Calculations on K2LiAlH6 (space group Fm-3m) with DFT (PBEsol) yield a mean electronic relative permittivity of 3.674, a long-wavelength refractive index (mean over directions) of 1.917 and a birefringence (extraordinary less ordinary index) of 0.000.
Calculations on PbB2HfSe6 (space group R-3) with DFT (PBEsol) yield a volume of 25 Å³/atom.
Calculations on Ti4PdInC2 (space group P-6m2) (using the Ti4CuInC2 cell parameters) with HSE03 yield a density of states within about 0.2 eV of the Fermi level of 0.574 states/eV per atom.
With r²SCAN+rVV10, we obtain for Ta4CoSi (space group I422) (uniaxial strain ε = -1.6% along [110]) a volume of 15 Å³/atom.
With r²SCAN+SOC, we obtain for Cu3BiS4 (space group I-42m) (remark: doubtful: it includes the strain energy of another functional's geometry) a formation energy of -0.3 eV/atom.
With MACE-MPA-0 (machine-learned potential), we obtain for Ni4GaAlSn2 (space group Pmmm) a formation energy of -0.2 eV/atom.
With HSE06 hybrid DFT, we obtain for Rb2CsTeH (space group P4/mmm) a computed smallest direct gap of 3.128 eV.
Calculations on aluminium antimonate (space group P2/c) (using the AlVO4 cell parameters) with r2SCAN meta-GGA yield a mean distance to the nearest neighbour of 1.838 Å and a mean distance from the Sb site to its 6 nearest neighbours of 1.949 Å.
Calculations on MnNi5 (space group Cmmm) with SOGGA yield a volume of 11 Å³/atom.
Calculations on CsRb2As (space group Fm-3m) with HSE06 hybrid DFT (remark: without LO-TO splitting) yield a highest zone-center phonon of 83 cm-1.
Calculations on CaP4 (space group P21/c) with PET-OMAD-S (machine-learned potential) yield a lowest optical phonon at the zone centre (negative if imaginary) of 77.13 cm⁻¹.
Calculations on LiInSSe (space group I212121) (uniaxial strain ε = +3% along [100]) with DFT (PBEsol) yield a static dielectric constant of 9.
Calculations on MgAg2GeSe4 (space group I-42m) with HSE06 hybrid DFT (remark: without LO-TO splitting) yield a highest zone-center phonon of 292 cm-1.
Calculations on ordered Cs0.5K0.5S (space group Imm2) (using the CsRbS2 cell parameters) with HSE06 hybrid DFT yield a computed smallest direct gap of 2.984 eV.
Calculations on BTaO4 (space group F-43m) with HSE06 hybrid DFT yield a computed band gap of 6.4 eV.
With optB88-vdW, we obtain for SrLaAu2P2 (space group P-3m1) a density of states within about 0.2 eV of the Fermi level of 0.373 states/eV per atom.
Calculations on ZrCo3B (space group Pm-3m) with PBEsol+SOC yield a density of states within about 0.2 eV of the Fermi level of 0.248 states/eV per atom.
With HSEsol, we obtain for Nb3V2Cr (space group Cmmm) (+3.6% biaxial strain in the (001) plane) (remark: without LO-TO splitting) a highest zone-center phonon of 265 cm-1.
With DFT (PBEsol), we obtain for V2In (space group I4/mmm) (remark: without LO-TO splitting) a highest zone-center phonon of 297 cm-1.
Calculations on zirconium diphosphide (space group P6/mmm) with HSE06 hybrid DFT yield a computed band gap of 0.0 eV.
With HSE06 hybrid DFT, we obtain for lutetium orthoniobate (space group Cmc21) a computed band gap of 4.4 eV.
With r2SCAN meta-GGA, we obtain for calcium disulphide (space group Immm) a computed band gap of 0.5 eV.
Calculations on VPd3 (space group Fmmm) with r2SCAN meta-GGA yield a lattice constant a of 5.451 Å, a lattice constant b of 5.453 Å, a lattice constant c of 7.786 Å, a density of 10.62 g/cm³, a mean distance to the nearest neighbour of 2.726 Å and a mean distance from Pd to its 12 nearest neighbours of 2.735 Å.
Calculations on SrIrZn (space group P-6m2) with DFT (PBEsol) yield a resistivity at 300 K of 8 μΩ cm.
With rVV10, we obtain for Hg4Br3Cl3I2 (space group Fmm2) a computed band gap of 0.6 eV.
Calculations on Cs4TlI4Cl (space group I4) (-0.8% uniaxial strain along [100]) with r2SCAN meta-GGA yield a volume of 53 Å³/atom.
With r2SCAN meta-GGA, we obtain for manganese tetrathiomolybdate (space group P2/m) (remark: doubtful: it includes the strain energy of another functional's geometry) an energy of mixing from MnS2 and MoS2 in the R-3m structure of 56.37 meV/atom.
Calculations on MnCr2Te4 (space group P-1) with PET-OMat-S (machine-learned potential) yield an elastic Debye temperature of 228.2 K.
Calculations on PoAl2S4 (space group I4/m) with DFT (PBEsol) yield an elastic constant C33 of 99.59 GPa, an elastic constant C44 of 18.92 GPa, a Poisson's ratio (Hill average) of 0.126, a longitudinal speed of sound in a polycrystal of 3.553 km/s, a transverse speed of sound in a polycrystal of 2.324 km/s and an elastic Debye temperature of 265.9 K.
With SevenNet-0 (machine-learned potential), we obtain for NbAsS (space group Immm) (+1.5% uniaxial strain along [001]) (remark: without LO-TO splitting) a highest zone-center phonon of 298 cm-1.
With WC, we obtain for Ni5Ag3 (space group Cmmm) (on the lattice of Pd5Ag3) (remark: doubtful) a density of states within about 0.2 eV of the Fermi level of 1.660 states/eV per atom.
Calculations on HgZn4Se2Te3 (space group R3m) (+1.2% uniaxial strain along [11-20]) with PET-OMat-S+D3(BJ) (machine-learned potential) yield an energy relative to the unstrained cell of 0.602 meV/atom and a uniaxial stress, positive in tension of 0.589 GPa.